At the DD-PBE0 level, CTe₂ in No. 60 (-1.2% biaxial strain in the (001) plane) shows a calculated band gap of 1.7 eV.

According to GGA-PBEsol, BeK2F4 in I-42m has a conduction-band effective mass of 0.64 m₀.